First-principles data

VSi2 contact on Si(110); r2SCAN with HSE06 band edges; n-type barrier height: 0.674 eV; p-type barrier height: 0.445 eV; vs expt.: VSi2 on Si: Schottky barrier for electrons = 0.63 eV ((100) face, n-type Si, polycrystalline silicide)
Pt(111)/MnPS3(001); r2SCAN+rVV10 with HSE06 band edges (remark: this method failed a lab check: a barrier's change between two metals on one substrate); n-type barrier height: 1.09 eV; p-type barrier height: 1.89 eV
interface between Cd(0001) and YVO4(110) (zircon type); r2SCAN+rVV10 with HSE06 band edges; n-type barrier height: 0.303 eV
Ti(0001)/single-layer arsenene contact; r2SCAN+rVV10 with HSE06 band edges (remark: the sheet didn't stay whole; this method failed a lab check: a barrier's change between two contacts, against spectra); n-type barrier height: 1.17 eV; p-type barrier height: 0.940 eV
amorphous Hf0.8Ga0.2O1.9 on GaN; r2SCAN with hybrid band edges (remark: a learned potential made the glass; this method failed a lab check: barrier for electrons); CBO (barrier for electrons): 1.57 eV
La contact on CdS(0001); r2SCAN with HSE06 band edges (remark: this method failed a lab check: a barrier's change between two contacts on one III–V crystal; this method failed a lab check: a barrier's change between two nitrides or other such compounds on Si or Ge); n-type barrier height: -0.332 eV; p-type barrier height: 2.50 eV
SrSi contact on SiGe(001); r2SCAN with HSE06 band edges; n-type barrier height: 0.680 eV; p-type barrier height: 0.354 eV
Ca(110)/SrAgP(10-10); r2SCAN+rVV10 with HSE06 band edges (remark: this method failed a lab check: a barrier's change between two metals on one substrate); n-type barrier height: 0.628 eV; p-type barrier height: 0.314 eV
Mg contact on Ga2AsSb(110); r2SCAN with HSE06 band edges (remark: this method failed a lab check: a barrier's change between two contacts on one III–V crystal; this method failed a lab check: a barrier's change between two nitrides or other such compounds on Si or Ge); n-type barrier height: 0.0638 eV; p-type barrier height: 0.348 eV
CuAl(10-1)/hexagonal CdS(10-10); r2SCAN+rVV10 with HSE06 band edges (remark: this method failed a lab check: a barrier's change between two metals on one substrate); n-type barrier height: 0.366 eV; p-type barrier height: 1.83 eV
Fm-3m Ca(100) on Fd-3m Ge(100), fit 2; r2SCAN+rVV10 with HSE06 band edges (remark: this method failed a lab check: a barrier's change between two metals on one substrate); n-type barrier height: 0.155 eV; p-type barrier height: 0.516 eV
Nb3Al2C(100)/CdP2(010); r2SCAN+rVV10 with HSE06 band edges (remark: this method failed a lab check: a barrier's change between two metals on one substrate); n-type barrier height: 1.31 eV; p-type barrier height: 0.809 eV
interface between In(101) and MgWO4(010) (wolframite type); r2SCAN+rVV10 with HSE06 band edges; n-type barrier height: 0.664 eV
Co2MnGe(100)/LaCuOSe(102); r2SCAN+rVV10 with HSE06 band edges (remark: this method failed a lab check: a barrier's change between two metals on one substrate); n-type barrier height: 1.48 eV; p-type barrier height: 1.14 eV
CoPt(001)/Cu2CdGeTe4(001); r2SCAN+rVV10 with HSE06 band edges (remark: this method failed a lab check: a barrier's change between two metals on one substrate); n-type barrier height: -0.0355 eV; p-type barrier height: 0.561 eV
interface between Ir(111) and BeO(10−10) (wurtzite type); r2SCAN+rVV10 with HSE06 band edges; n-type barrier height: 5.96 eV